GaAlAs₂ (P-4m2) doped with magnesium to 3.4×10²⁰ cm⁻³ (3.12% of the aluminum sites), ordered alloy supercell, periodic charge-neutral doping, pristine r2SCAN lattice constants, SOC not included by TASK on r²SCAN geometries (remark: the same calculation in HSE06 missed its lab check) -> hole optical effective mass 0.495 m_0, ħω_p 0.976 eV
heavily doped InP (F-43m) with 1.56% substitution of P by Sn ([Sn] = 3.1×10²⁰ cm⁻³), periodically repeated neutral impurity, at the pure host's r2SCAN+rVV10 lattice constants, SOC not included by r2SCAN meta-GGA (remark: not checked against measurements; its carriers are neither clearly free nor bound; the valence band edge is ill-defined) -> ΔE on doping, lowest split VBM level (majority spin) -0.172 eV, spectral weight of the lowest majority-spin VBM-derived level 46 %, ΔE_VBM (doped − undoped, 2nd-lowest sublevel, maj. spin) 0.227 eV, majority-spin spectral weight carried by the second-lowest level arising from the splitting of the valence band maximum (VBM) 53 %
a-Si₃N₄ surface at coverages of 4.3 nm⁻² for NH₂ and 4.3 nm⁻² for NH, O atom (in a molecule with no bond to the surface; bonded to H and C; donating an H bond to N) of intact adsorbed iPrOH, surface coverage 0.86 nm⁻² by PBEsol ΔSCF on r²SCAN+rVV10 geometries (remark: not checked against measurements; one small patch, and a learned potential made the glass; the surface is metastable, as it has a lower form) -> ΔBE of O 1s with respect to O bonded to H and C in isolated gas-phase iPrOH -2.35 eV
rhombohedral lanthanum aluminate, pair made of N substituting for O and a H interstitial defect, lowest-energy configuration for each charge state by HSE06 hybrid DFT (remark: rough, as the host's stress is far from linear; the pair may not be bound; a charge isn't stable at this strain; not checked against measurements) -> defect level E(0/-2) − Ev in the most stable orientation, uniaxially stressed along [100] to -1% strain 5.066 eV
trimolybdenum silicide (Mo₃Si) (No. 223), randomly distributed O interstitials, N_defects/N_sites = 6.2/100 by DFT (PBEsol) (remark: the interstitials may not be on their most stable site; not fully relaxed) -> atomic RMSD from ideal lattice sites 0.15 angstrom, greatest principal strain in any simulation cell with respect to the perfect crystal of equal volume, uncertain by ≤2 points 0.5 %, mean number of silicon neighbours around an interstitial 1, mean number of molybdenum neighbours around an interstitial 3.5
the reaction Al(Me-amd)(C2H5)2* → Al(C2H5)2* + Me-amd* on Al/Ru-terminated RuAl(110), Me-amd: N,N'-dimethylacetamidinate by RPBE//rev-vdW-DF2 (remark: this method puts whole depositions too far uphill) -> reaction energy with each species adsorbed separately -0.58 eV
2H-WS2 (P63/mmc), Mo on W's site next to interstitial H, 2H polytype, at the measured lattice, charge 0, Cs symmetry by r2SCAN meta-GGA -> d(H–S) at the defect 1.403 angstrom, total magnetic moment (spin contribution) 1 μ_B
amorphous InGaZnO_x (In/Ga/Zn molar ratio 1/1/2), O atom (bonded to 2 Ga and 1 Zn at 1.85 to 2.06 Å), defect-free quenched configuration #7 by LAK on r²SCAN geometries (remark: such values missed their lab check; a learned potential made the glass) -> ¹⁷O quadrupole coupling constant (C_Q) 4.11 MHz
uncovered (111) face of iridium, band of the symmetric C-H stretch of CH2 bonded to C and Ir (one mode per cell) at the reacting site after the step Ru(EtCp)2 → C14H17Ru* + H* (Ru(EtCp)2 dissociates at a C-H bond of an ethyl's CH3), in-plane cell area of 1.0 nm² by r²SCAN+rVV10 (remark: the product may have lower forms) -> average bond length for the stretching mode 1.096 angstrom, Cartesian spring constant between the bonded atoms along the internuclear axis 28.9 eV/Å²
Rh(Me-amd)(CO)2 adsorbed on Rh(111) precovered with 5.1 C2H5 per nm², 1.57 nm² cell, Me-amd: N,N'-dimethylacetamidinate by rev-vdW-DF2 (remark: a ligand is bound by another atom than usual) -> shortest bond from adsorbate Rh to surface Rh 2.71 angstrom, shortest C-Rh distance (adsorbate C, surface Rh) 1.92 angstrom, maximum Rh-N bond length within the adsorbate 2.07 angstrom, maximum C-N bond length within the adsorbate 1.45 angstrom, maximum Rh-C bond length within the adsorbate 2.47 angstrom, length of the C–C bond in the adsorbed state 1.50 angstrom
interstitial Co atom in organosilicate glass (SiCOH) with one methyl per three Si atoms, EF halfway between the valence and conduction band edges by r2SCAN meta-GGA (remark: not checked against measurements; the glass is a bond-switching model; a higher charge may be more stable) -> lowest-energy charge state 1 e
GeH₄ on the fully Si–Cl terminated Si(111) surface, molecularly adsorbed at 0.87 per nm² by r²SCAN+rVV10 -> net Bader charge of the adsorbate 0.01 e, vacuum energy level shift on adsorption 0.01 eV